Calculations on GeSiO4 in P-421m (+1.2% biaxial strain in the (001) plane) with rigid-ion Morse (force field) yield a strain energy of 3.455 meV atom⁻¹ and an average in-plane stress (tensile positive) of 5.054 GPa. Calculations on cubic LaAlO3 in Pm-3m, no. 221 (under uniaxial strain of +3% in the [110] direction) with PBEsol yield a strain energy of 9.788 meV atom⁻¹ and a σ (uniaxial, tension positive) of 9.808 GPa. Calculations on Ag5CuSn2 in Pmm2 (-3% biaxial strain in the (100) plane) with PBEsol yield a strain energy of 16.95 meV atom⁻¹ and an average in-plane stress (tensile positive) of -5.015 GPa. With rigid-ion Morse (force field), we obtain for Ruddlesden-Popper Sr2TiO4 (under uniaxial strain of -1% in the [100] direction) a strain energy of 0.623 meV atom⁻¹ and a σ (uniaxial, tension positive) of -1.460 GPa. With PET-OMat-S (machine-learned potential), we obtain for In5GaNAs5 in Cm, no. 8 (uniaxial strain ∥ [001]: +1.5%, transverse dimensions constant) a strain energy of 1.529 meV atom⁻¹ and a σ (uniaxial, tension positive) of 1.234 GPa. Calculations on tetragonal perovskite PbTiO3 (under uniaxial strain of +1.5% in the [110] direction) with PET-OMat-S+D3(BJ) (machine-learned potential) (remark: doubtful: it relaxed to a cell whose proportions differ from the given one's by over 8%) yield a strain energy of 1.105 meV atom⁻¹ and a σ (uniaxial, tension positive) of 2.132 GPa. With r2SCAN, we obtain for ScCu2InO4 in C2/m, no. 12 (under uniaxial strain of -0.75% in the [001] direction) a strain energy of 0.393 meV atom⁻¹ and a σ (uniaxial, tension positive) of -1.076 GPa. Calculations on Al2PAs in P-4m2, no. 115 (+1.8% shear, axes [100] and [001]) with LDA yield a strain energy of 1.268 meV atom⁻¹ and a τ of 1.069 GPa.